DFT results

According to DFT (PBEsol), Ga replacing Si ($\mathrm{Ga_{Si}}$) (next to 3 Si and 6 Y) in orthorhombic Y$_3$Si$_4$ [Cmcm, No. 63] (6.25% Ga) has a cell length a of 3.945 Å, a lattice constant b of 10.44 Å, a cell length c of 13.52 Å, a doped-site bond distance d$_{avg}$, averaged over the 9 nearest neighbours of 2.834 Å and a ΔV$_{atom}$/V$_{atom}$ of 0.305 %.